compound, case, functional, N↑ − N↓ in the atom's Voronoi cell [electrons]
c-elemental silicon, "substitutional Pd atom next to the H interstitial (Pd_Si–H_i), charge 0, spin 1/2, about C1 symmetry, nucleus: Si with 4 Si at 2.35 to 2.36 Å, 3.83 Å from the atom with the most spin", r2SCAN on HSE06 geometries, 0.029